First-principles data

At the r²SCAN+rVV10 level, Rb$_{2}$Cu$_{2}$HgCl$_{6}$ in C2/m shows a hole mass along the b-axis of 0.98 mₑ, a hole effective mass along a direction 17° from [10$\bar{1}$] of 2.9 mₑ and a hole effective mass along a direction 17° from [101] of 12 mₑ.
At the DFT (r2SCAN) level, barium indate (Ba$_{2}$In$_{2}$O$_{5}$) in I$\bar{4}$2m shows an elastic shear modulus of 33.9 GPa, a Young's modulus (Y) of 91.1 GPa, a Poisson coefficient of 0.34, a D$_{calc}$ of 6.20 g/cm3, an inverse volume compressibility of 97.4 GPa and a universal anisotropy factor A$_{U}$ of 0.59.
According to DFT (r2SCAN), IrIn$_{3}$Sn in C2/m has an energy width ΔE of the hyperbolic window of 0.00 eV and a mean imaginary dielectric constant ε₂ due to interband transitions at wavelengths of 800 to 2500 nm of 47.
At the r²SCAN+rVV10 level, Rb2Mg3I8 in C2/m shows a ⟨V$_{Bader}$⟩(Rb) of 29.5 Å3, a ⟨V$_{Bader}$⟩(Mg) of 6.6 Å3 and a ⟨V$_{Bader}$⟩(I) of 52.2 Å3.
At the r²SCAN+rVV10 level, C16H16N2O4S in P21 shows a theoretical energy gap of 2.89 eV.
At the DFT (r2SCAN) level, Zr5Ti4Ir4 in I4/m shows a lightness in the CIE L*a*b* color space of 77, an a* of 0.00, a CIE 1976 b* coordinate of 6 and a CIE 1976 a,b chroma of 6.
At the DFT (r2SCAN) level, Tm3GaO6 in Cmc21 (remark: 4f levels left out) shows a theoretical minimum direct band gap of 4.42 eV.
According to DFT (r2SCAN), PtGe$_{3}$P$_{2}$ in P1 has a r²SCAN bandgap excluding SOC of 0.18 eV.
At the r²SCAN+rVV10 level, PbAlBrCl$_{4}$ in C2/m shows a per-atom electron population of the occupied Cl(3p) states of 5.5 and a VBM-referenced center of mass of the occupied Cl 3p partial DOS of -2.17 eV.
At the DFT (r2SCAN) level, Hf$_{2}$Ti$_{3}$Ir in P6$_{3}$/mmc shows a Drude plasma frequency of 2.28 eV, a Fermi-surface rms average of v$_{F}$ of 1.72 ×10⁵ m/s, a λ × ρ$_{0}$ of 17.8 ×10⁻¹⁶ Ω m², a smallest principal plasma frequency of 2.25 eV, a maximum plasma frequency of 2.34 eV and an electrical resistivity times electron mean free path (ρ·λ) for transport along the best axis of 16.8 ×10⁻¹⁶ Ω m².
At the hybrid DFT (HSE06) level, K$_{4}$Ho$_{3}$BiTe$_{8}$ in R$\bar{3}$m (remark: 4f levels left out) shows a theoretical energy gap of 2.34 eV.
According to DFT (r2SCAN), Y$_{3}$Ni$_{3}$Ge in C2/m has an unscreened free-carrier plasma energy ħω_p of 2.87 eV, a lowest principal unscreened plasma frequency of 1.89 eV, a lowest plasmon frequency of 14.23 eV, a −Re(ε)/Im(ε) at a wavelength of 633 nm of 0.28, an α$_{s}$ (opaque sample) of 41 % and a light transmittance τ$_{v}$ of a 10 nm layer of 28 %.
According to DFT (r2SCAN), B33 ZrNi has a g(E$_{F}$) of 0.49 per eV per atom.
According to DFT (r2SCAN), Ti2ZnGa3 in Cmmm has a formation enthalpy of -0.47 eV per atom.
At the DFT (r2SCAN) level, Cu7ZnAl4 in P-1 shows a theoretical energy gap of 0.00 eV.
At the DFT (r2SCAN) level, Na$_{2}$ZnRh$_{2}$O$_{6}$ in C2/m shows a valence band effective density of states N$_{v}$ at room temperature of 4.6e+19 per cm³, a ΔE to next VB (same spin) of 0.30 eV and an energy distance to the opposite-spin VBM of 0.32 eV.
According to r²SCAN+rVV10 shifted to the HSE06 gap, Fr2KGdAt6 in Fm-3m has a refractive index extrapolated to infinite wavelength of 1.90, an electronic dielectric constant of 3.60, a refractive index at 589 nm of 1.96, an Abbe coefficient of 20, an optical absorption edge at 1 μm⁻¹ (direct transitions only) of 3.61 eV and a theoretical absorption onset relative to the band gap of 0.07 eV.
At the DFT (r2SCAN) level, Sr$_{2}$Ni$_{3}$PtGe$_{4}$ in P$\bar{4}$m2 shows an electric field gradient V$_{zz}$ at Sr of 0.60 ×10²¹ V/m², a η of the EFG at Sr of 0.99, a Sr NQCC (absolute value) of 4.42 MHz and a highest NQR transition frequency for Sr of 0.674 MHz.
At the DFT (r2SCAN) level, TaNiRuPt in Pmmm shows a ⟨V$_{Bader}$⟩(Ta) of 12.1 Å3, a ⟨V$_{Bader}$⟩(Ni) of 11.2 Å3, a ⟨V$_{Bader}$⟩(Ru) of 15.2 Å3 and a ⟨V$_{Bader}$⟩(Pt) of 17.8 Å3.
At the DFT (r2SCAN) level, B2 TaRu shows an optical absorption per unit volume of a small spherical particle in water between 400 and 700 nm of 8.1 μm²/μm³ and an optical absorption per unit volume of a small spherical particle in water between 700 and 1350 nm of 7.5 μm²/μm³.
According to hybrid DFT (HSE06), Sc$_{4}$O$_{4}$S$_{3}$ in Amm2 has a theoretical energy gap of 2.59 eV.
According to r²SCAN+rVV10, MnSe2 in Cmce has an orbital-resolved DOS at E$_{F}$ for Mn 3d (eV⁻¹ per Mn atom) of 0.17 and an orbital-resolved DOS at E$_{F}$ for Se 4p (eV⁻¹ per Se atom) of 0.30.
According to DFT (r2SCAN), Y$_{4}$Ir$_{2}$Cu in R$\bar{3}$m has a real part of the relative permittivity at 633 nm of -2.7 and an imaginary permittivity ε″ at 633 nm of 15.
At the DFT (r2SCAN) level, Ca$_{2}$NiIr$_{3}$Si$_{4}$ in P$\bar{4}$m2 shows a reflectance (λ = 450 nm) of 48 %, a reflectance (λ = 550 nm) of 57 %, a reflectance (λ = 633 nm) of 67 % and a reflectance (λ = 650 nm) of 68 %.
At the DFT (r2SCAN) level, NaRhSe$_{2}$ in P$\bar{3}$m1 shows a density of states effective mass for electrons of 1.1 mₑ, a N$_{C}$ (300 K) of 3e+19 per cm³, an energy difference between the first and second conduction bands of 1.23 eV, a hole effective mass m$_{p}$* of 1.5 mₑ, a m$_{h}$* (DOS) of 6.8 mₑ and a valence band effective density of states N$_{v}$ at room temperature of 4.4e+20 per cm³.
At the DFT (r2SCAN) level, Ac$_{3}$Re$_{2}$O$_{10}$ in C2/m shows an electron effective mass m* along a direction tilted 12° from the reciprocal axis a* of 2.3 mₑ, an effective mass of electrons along the crystallographic b axis of 2.5 mₑ and a m$_{e}$* at 12° from c of 8.1 mₑ.
At the DFT (r2SCAN) level, YMg$_{2}$Pt$_{9}$ in R$\bar{3}$m shows an orbital-resolved DOS at E$_{F}$ for Y 4d (eV⁻¹ per Y atom) of 0.49 and an orbital-resolved DOS at E$_{F}$ for Pt 5d (eV⁻¹ per Pt atom) of 0.61.
At the r²SCAN+rVV10 level, C8H11BO4 in P-1 shows a ⟨V$_{Bader}$⟩(C) of 10.1 Å3, a ⟨V$_{Bader}$⟩(H) of 5.5 Å3, a ⟨V$_{Bader}$⟩(B) of 1.9 Å3 and a ⟨V$_{Bader}$⟩(O) of 15.2 Å3.
At the hybrid DFT (HSE06) level, CaTa$_{6}$C$_{3}$S$_{6}$ in C2/m shows a theoretical energy gap of 0.00 eV.
At the DFT (r2SCAN) level, W$_{2}$Rh$_{9}$Cu in P4/mmm shows a theoretical energy gap of 0.00 eV.
At the DFT (r2SCAN) level, La2Co3 in Fdd2 shows a ⟨V$_{Bader}$⟩(La) of 23.2 Å3 and a ⟨V$_{Bader}$⟩(Co) of 18.2 Å3.
According to r²SCAN+U, La$_{3}$Al$_{2}$MoO$_{9}$ in P$\bar{3}$m1 has an ab-plane effective electron mass of 0.66 mₑ and an electron effective mass along c of 0.64 mₑ.